Simulation summary

trigonal LaLiCdAs2 [No. 156] | HSE | mean electron effective mass 0.46 m_e